Calculated properties

- Ge (Fd-3m), cleavage on the (100) plane, cut between atomic planes 1.42 Å apart, reconstructed in a cell of 8.03 × 8.03 Å: r2SCAN (remark: not checked against measurements) relaxed cleavage energy (sum over both faces, most stable structure found in r2SCAN) 2.12 J m⁻²
- unsupported 6-cation-layer ZrO2 (001) slab cleaved from the tetragonal P42/nmc phase, top and bottom surfaces each with 4 H2O added per 26 Å², Miller indices of the 3.6 × 3.6 × 5.2 Å cell: r2SCAN on r2SCAN+rVV10 geometries (remark: the same calculation in r2SCAN+rVV10 missed its lab check; the bare film is only metastable; it may have no barrier to the lower form; only metastable) [E(slab + n H2O) − E(bare slab) − n E(H2O)]/n -0.879 eV
- surface reaction Mo(CH2CHCH2)4_ads → Mo(CH2CHCH2)3_ads + CH2CHCH2_ads on Mo(110) with an O precoverage of 11.4 × 10¹⁴ atoms/cm², cell cross-section 1.75 nm^2: rev-vdW-DF2 (remark: this method missed its lab check on clean surfaces' barriers; the layer has a lower arrangement that the search missed) reaction barrier measured from the adsorbed reactant 1.67 eV, apparent activation energy relative to the gas-phase reactant 0.62 eV
- reactant complex of the gas-phase oxidative addition Cu(acac) + Si2H6 → Cu(SiH3)2(acac), singlet; acac: acetylacetonate: ωB97M-V//ωB97X-D3(BJ) (remark: not checked against measurements) enthalpy minus the summed enthalpies of the isolated reactants, all at 298 K -83.4 kJ/mol
- clean Al(100), recoil ejection of Al from the surface, outward normal kick, Al site with 12 Al-Al bonds to the surface, 2.03 Å down from the uppermost atom, 1.27 nm² surface cell at 0 K: r2SCAN molecular dynamics (remark: this method missed its lab check on differences between elements' cohesive energies; not converged with the k-mesh; it probably has to squeeze past another atom) threshold energy for recoil ejection 11.8 eV, threshold recoil energy divided by the unrelaxed removal energy 2.42
- the aqueous cleavage of the Si-O bond of Si(OSiH3)2(CH3)-OSiH3 (a cluster model of a low-k organosilicate) by HF with H3O⁺, 3 further explicit waters, etchant at 1 mol/L, its parts already together, associative path: DLPNO-CCSD(T)/CBS//B3LYP-D4 plus ωB97M-V/SMD solvation (remark: this method missed its lab check; in ωB97M-V/SMD it lies below a neighboring minimum, so is no barrier from that side) TS2 free energy referenced to the free reactants (H-transfer step, T = 25 °C) 86.1 kJ/mol, Gibbs free energy of TS3 (Si-O bond cleavage) relative to the separated reactants at 25 °C 62.1 kJ/mol
- additional Cl atom in a-W2C, in one cell, at the highest saddle of the easiest endless path, with nearby atoms W 2.26, W 2.32, W 2.36, W 2.43, C 2.58 Å away, without zero-point energy: PBEsol on rescaled r2SCAN geometries (remark: not checked against measurements; the glass itself settled at a saddle, which makes this unsure; for H in metallic glasses such barriers are mostly above the measured ones; a learned potential made the glass) permeation activation energy E_P per atom with respect to Cl2 gas 5.47 eV
- bare Cu2O(111), surface Cu atom (bonded to O, and to Zn of the adsorbate; 1.2 Å below the adsorbate-free surface's top heavy atom) beside reacted ZnEt2 (split into C2H5Zn (on Cu and O) and C2H5O (with O from the slab, with no bond to the surface)), coverage 0.81 per nm²: PBEsol ΔSCF on r2SCAN+rVV10 geometries (remark: its lab check passed, but had no case like this; another termination may be more stable; the surface is metastable, as it has a lower form; includes a rearrangement of the slab; its calibration, in a metal, may not carry over; other products may be lower; less sure for a transition metal in a compound) Cu 2p3/2 BE (vs. E_vac of the adsorbate-free surface, one-point calibration to experiment) 937.85 eV
- reaction Ru(CH2CHCHCH2)(PhEt)* → Ru(PhEt)* + CH2CHCHCH2* on Ru(10-15) precovered with 1.2 PhEt per nm², 1.69 nm² cell, PhEt: ethylbenzene: optB88-vdW//rev-vdW-DF2 (remark: the same calculation in rev-vdW-DF2 missed its lab check on clean surfaces' barriers; an adsorbate's ring lies on the surface, and has nearly left its metal; the barrier may be too high, as the path starts above the reactants' lowest state; the saddle has no imaginary mode on a rigid slab) reaction barrier measured from the adsorbed reactant 0.64 eV
- BF3 adsorbed on bare monoclinic HfO2(001), coverage 0.95 per nm², intact: r2SCAN+rVV10 (remark: partly dissociated, with a bond stretched by over 18%; the surface is metastable, as it has a lower form; at best metastable, as a reacted form is lower in r2SCAN+rVV10; a bond of the surface opens) shortest F_ads–Hf_surf bond distance 2.08 Å, shortest B_ads–O_surf bond distance 1.40 Å, largest change in B-F bond length on adsorption 0.257 Å
- W_Te in free-standing monolayer 2H-MoTe2: HSE06 (remark: such sites, shapes and spins missed their lab check) net spin magnetic moment (q = 0) 0.0 μ_B, nearest-neighbor distance of the W atom (to Mo) in the 0 charge state 2.44 Å, Bader charge on W (q = 0) 0.37 e, net spin magnetic moment (q = -1) 1 μ_B, nearest-neighbor distance of the W atom (to Mo) in the -1 charge state 2.44 Å, Bader charge on W (q = -1) 0.30 e
- amorphous In-Ga-Zn oxide (In:Ga:Zn = 1:1:2), O atom (bonded to 3 Zn; to 1 In and 3 Zn without the defect; 2.07 Å from the defect) at an O vacancy (charge +2; the missing O was bonded to 4 Zn; nearest metals Zn at 2.2 Å, Zn at 2.5 Å, Zn at 2.6 Å, Ga at 3.3 Å and Ga at 3.6 Å): r2SCAN (remark: such values missed their lab check; a learned potential made the glass; the sign means little, as η is near 1) ¹⁷O QCC (C_Q) -4.22 MHz, η (EFG) 0.96